{"formula": "Li₂HgSiSe₄ (100) surface", "sg": "#121", "case": "film thickness 8.6 Å", "xc": "HSE12", "calculated band gap [eV]": 1.68}